DFT results

According to HSE12s, a neutral Ni-on-Ga antisite in NiZnGa in P4₂/mmc (24-atom cell) has a density of states within about 0.4 eV of the Fermi level of 0.323 states/eV per atom.
According to DFT-r2SCAN, a (010)-oriented surface of Y₄CuIn in P2₁/m (10.4 Å film) has a mean distance to the nearest neighbour of 2.922 Å, a distance between the film's outermost nuclei of 10.17 Å and a shortest distance between two atoms of 2.743 Å.
According to PET-OMat-S (machine-learned potential), ordered Ba₀.₅Sr₁.₅Zn in P4mm (remark: without LO-TO splitting) has a highest zone-center phonon frequency of 107 cm⁻¹.
According to r²SCAN+rVV10, a (112̄0)-oriented surface of VMo₂CrN₄ in P6̄m2 (4.1 Å film) has a work function of 4.15 eV.
According to PET-OMAD-S (machine-learned potential), Hf₃C₂N in P3̄m1 (remark: without LO-TO splitting) has a highest zone-center phonon frequency of 647 cm⁻¹.
According to DFT-PBEsol, Si at the Sn position in K2NiF4-type barium orthostannate (1 in 5) has a theoretical widest gap near the Fermi level of 2.645 eV and a theoretical gap between filled and empty levels of 2.645 eV.
According to HISS, a (010)-oriented surface of Cd₄HgSeTe₄ in Cm (6.8 Å film) has an electron affinity of 3.62 eV.
At the DFT-r2SCAN level, Ca6Mg2O in Fm-3m shows a volume of 29.8 Å³ per atom.